{"compound": "alpha-cristobalite SiO2 (101) surface, single silanol coverage 4.9 /nm²", "system": "reaction O-Hf(MeCp)2(OMe)* + H2S → O-Hf(MeCp)2(SH)* + MeOH (co-reactant's ligand exchange; following O-H* + Hf(MeCp)2Me(OMe) → O-Hf(MeCp)2(OMe)* + CH4; the grafted Hf is bonded to one O of the surface), in-plane supercell area 1.63 nm²", "method": "r2SCAN+rVV10", "zero-point vibrational contribution to the activation energy out of the adsorbed precursor state [eV]": -0.06, "difference in zero-point energy between the transition state and the separated reactants [eV]": 0.01, "zero-point vibrational energy (ZPVE) correction to the adsorption energy of the reactant before it reacts [eV]": 0.06, "change in the reaction energy on including ZPE, for separated reactants going to separated products [eV]": 0.10}
{"compound": "amorphous Ta2O5 with 4.7 OH/nm²", "system": "tricarbonyl(trimethylenemethane)ruthenium adsorbed on a full inhibitor layer of bis(dimethylamino)dimethylsilane (bound by SiMe2(NMe2)2 + H* → SiC4H12N* + C2H7N; 3.1 per nm²), less one molecule per cell,, in-plane cell area 1.27 nm²", "method": "HSE06-D3(BJ)//r2SCAN+rVV10", "remark": "not checked against measurements; one patch of a glass that a learned potential made; the slab has a lower form", "non-dissociative adsorption energy (negative if bound) [eV]": -0.56}
{"compound": "GaN (gallium mononitride)", "system": "gallium-site titanium (TiGa), total spin moment of 0 μB in the +1 charge state and 1 μB in the 0 charge state", "method": "HSE06", "remark": "such values missed their lab check", "0 K emission peak width (FWHM) for capture of a VBM hole by the 0 charge state [eV]": 0.51}
{"compound": "orthorhombic Sb2Se3", "space_group": "Pnma", "system": "Y on Sb's site, on the 4c site with 6 Se neighbours at a mean 2.95 Å", "method": "HSE06", "shortest Y–Se bond length, q = +2 [angstrom]": 2.86, "off-center distance of the Y dopant, charge state +2 [angstrom]": 0.72, "shortest Y–Se bond length, q = 0 [angstrom]": 2.87, "off-center distance of the Y dopant, charge state 0 [angstrom]": 0.40, "shortest Y–Se bond length, q = -2 [angstrom]": 2.83, "off-center distance of the Y dopant, charge state -2 [angstrom]": 0.45}
{"compound": "Ta at the coincidence interface of Ru(0001) with Ta-terminated WC-type TaN(0001)", "system": "one solute per 1.01 nm² of interface, lattice-matched at 16:13 surface cells with a 13.9° twist, mismatch strain of 2.2% and 2.2% taken up by TaN", "method": "RPBE", "remark": "the same calculation in r2SCAN missed its lab check; an idealized interface, with no sites tried inside the TaN; the conductor would break within itself first", "Rice-Wang embrittlement energy per solute atom, signed negative for embrittlers and positive for cohesion enhancers, solute ending up on the Ru fracture surface [eV]": -0.28}
{"compound": "magnesium- and niobium-codoped wurtzite GaN, with 8.33% and 4.17% of cation sites occupied, respectively", "system": "fully relaxed, one Ga42Mg4Nb2N48 SQS, lowest unconstrained polarization switching pathway found for 48 f.u.", "method": "LDA", "remark": "not checked against measurements", "ferroelectric switching energy barrier [meV per formula unit]": 110.9}
{"compound": "SiCl2SiCl3 adsorbed on Mo/Si-terminated tetragonal MoSi2(110)", "method": "rev-vdW-DF2", "d(Si_ads–Mo_surf), shortest [angstrom]": 2.48, "d(Cl_ads–Mo_surf), shortest [angstrom]": 2.67, "longest intra-adsorbate Cl-Si bond length [angstrom]": 2.18, "d_Si–Si of the adsorbed species [angstrom]": 2.43}
{"compound": "pristine copper (111) substrate", "system": "C atom (bonded to H and 2 C, and to Cu of the surface; one of 2 alike) of intact adsorbed MgCp2, surface coverage 1.14 nm⁻²", "method": "r2SCAN ΔSCF on r2SCAN+rVV10 geometries", "remark": "not checked against measurements; partly dissociated, with a bond stretched by over 18%; at best metastable, as a reacted form is lower", "core-level C 1s binding-energy shift (relative to C bonded to H, 2 C and Mg in gaseous MgCp2, after adding the adsorbate-free surface's work function) [eV]": -1.35, "initial-state part of the C 1s shift (relative to C bonded to H, 2 C and Mg in gaseous MgCp2, after adding the adsorbate-free surface's work function) [eV]": 1.04, "final-state (screening) part of the C 1s shift (relative to C bonded to H, 2 C and Mg in gaseous MgCp2, after adding the adsorbate-free surface's work function) [eV]": -2.39}
{"compound": "reaction Ru(cymene)(tmm)* → Ru(cymene)* + tmm* on Ru(0001)", "system": "cymene: p-cymene, tmm: trimethylenemethane", "method": "harmonic transition-state theory on optB88-vdW//rev-vdW-DF2", "remark": "the same calculation in rev-vdW-DF2 missed its lab check on barriers; the path may rise further; only an estimate, as no saddle converged", "log10 of the forward rate constant in s⁻¹ at 200 °C": 0.3, "log10 of the forward rate constant in s⁻¹ at 300 °C": 2.5, "log10 of the forward rate constant in s⁻¹ at 400 °C": 4.1, "log10 of the site-normalized backward rate constant in s⁻¹ at unit coverages, 300 °C": -24.3, "log10 of the reactive sticking probability at 300 °C": -0.5}
{"compound": "amorphous InGaZnO4", "system": "O atom (bonded to 3 Ga; 3.04 Å from the defect) at interstitial H (charge -1; as a hydroxyl; nearest metals Ga at 2.5 Å, Ga at 2.5 Å, Ga at 2.8 Å, Ga at 2.9 Å and In at 3.0 Å)", "method": "r²SCAN", "remark": "not checked against measurements; a learned potential made the glass; metals trap two of the electrons, and in HSE06 such forms are almost never as stable as charge +1; includes a lasting rearrangement of the glass; without the cell's charged background, about 0.2 eV higher per unit of positive charge; with the core hole its sign may differ", "initial-state contribution to the O 1s binding energy shift from the average over O atoms in the defect-free film [eV]": 0.03, "defect-induced initial-state shift in the O 1s binding energy of the same atom [eV]": -0.87}
{"compound": "wz-GaN with a cation-site B concentration of 4.17%", "system": "(0001) film, in-plane biaxial strain -3%, a single quasi-random Ga46B2N48 configuration", "method": "PBEsol", "remark": "not checked against measurements", "unit-cell parameter a [angstrom]": 3.061, "c lattice parameter [angstrom]": 5.220}
{"compound": "Ga2O3 in non-crystalline form", "system": "one H2 molecule, one amorphous cell, at its Ga5O5 ring bottleneck, nearest atom 1.58 Å from the center in the gas-free matrix, minimum penetrant–matrix distance H–O 1.95 Å", "method": "r2SCAN+rVV10", "remark": "not checked against measurements; a learned potential made the glass; bonds of the glass change; for the intact gas, which may also react with the glass", "E_TS − E_gas for permeation (TS: highest point of the easiest path through the glass, gas: free-gas reference state) [eV]": 1.80, "activation energy for diffusion, from the most stable site to the top of the easiest path through the glass [eV]": 1.92, "zero-point energy correction to the permeation barrier [eV]": 0.18}